- Ti2AuGa (#65): r²SCAN intraband plasma frequency 3.14 eV, Fermi velocity v_F (rms) 3.42 ×10⁵ m/s, ρ_0 × λ 18.9 ×10⁻¹⁶ Ω m², lowest Drude plasma frequency 2.69 eV, maximum Drude plasma frequency 3.82 eV, figure of merit ρλ along the optimal transport axis 13.4 ×10⁻¹⁶ Ω m²
- Rb3La2PaSe6 (#12): r2SCAN+rVV10 maximum spin moment within an atomic sphere 1.30 μ_B
- Li4Pu3ZrS8 (#166): HSE calculated band gap in one spin channel 3.26 eV
- C10H13AgO2S2 (#2): r2SCAN+rVV10 hydrostatic pressure coefficient of the energy gap -166 meV/GPa, calculated V(dE_g/dV) 1.81 eV, calculated slope of the minimum direct gap vs. ln(V/V_0) 1.87 eV, bulk modulus −V(∂P/∂V) 11.0 GPa